Simulation summary

Compound & Symmetry & Theory & Result & measured \\
\hline
orthorhombic GdTeBr & Pmmn & hybrid DFT (HSE06) & calculated E$_g$ (direct) 2.31 eV; calculated band gap including spin-orbit coupling 2.01 eV & - \\
monoclinic SbC$_2$N$_2$H$_5$F$_6$ & P2$_1$/c & hybrid DFT (HSE06) & calculated E$_g$ (direct) 7.03 eV & - \\
rhombohedral Al$_6$C$_3$N$_2$ & R$\bar{3}$m & hybrid DFT (HSE06) & calculated E$_g$ (direct) 1.31 eV; volumetric mass density 3.05 g/cc; decomposition energy (negative if stable) 102 meV per atom & density 3.04 g/cm³ \\
Ba2La2O5 & Pnma & hybrid DFT (HSE06) & calculated E$_g$ (direct) 3.94 eV; calculated band gap including spin-orbit coupling 3.82 eV; volumetric mass density 5.64 g/cc; decomposition energy (negative if stable) 56 meV per atom & - \\
tetragonal Mg$_4$Te$_3$S & I$\bar{4}$2m & HSE06+D3 & calculated E$_g$ (direct) 3.15 eV; calculated band gap including spin-orbit coupling 2.93 eV; volumetric mass density 3.66 g/cc; decomposition energy (negative if stable) 98 meV per atom & - \\
monoclinic CaH$_2$P$_2$O$_7$ & C2/c & hybrid DFT (HSE06) & calculated E$_g$ (direct) 7.72 eV & - \\
KMgAsO4 & R-3 & hybrid DFT (HSE06) & calculated E$_g$ (direct) 5.80 eV & - \\
double perovskite Sr$_2$LuBiO$_6$ & - & hybrid DFT (HSE06) & calculated E$_g$ (direct) 3.97 eV & - \\